DFT results

With DFT (r2SCAN), we obtain for C7H7ClCuNO (#14) an Eg (r2SCAN, no SOC) of 1.13 eV.